With transition-state theory on optB88-vdW//r2SCAN+rVV10 (no better than guessing on published processes), we obtain for the initial uptake of AlCl3 after the inhibitor aniline (100 Pa; a full layer wherever it stays) on bare W(110) vs. amorphous Si3N4 (4.3 nm⁻² NH2, 4.3 nm⁻² NH) (p_precursor = 10 Pa) (remark: r2SCAN+rVV10 missed its lab check on sticking probabilities; first steps on ideal surfaces, not a film's selectivity; one patch of a glass that a learned potential made; the slab has a lower form; this approach missed its lab check on selectivity; uptake on Si3N4 may be too high; uptake on W(110) may be too high) a decadic logarithm of the uptake rate ratio r(W(110))/r(Si3N4) at 150 °C of 0.0, a decadic logarithm of the uptake rate ratio r(W(110))/r(Si3N4) at 250 °C of 0.0 and a decadic logarithm of the uptake rate ratio r(W(110))/r(Si3N4) at 350 °C of 0.0.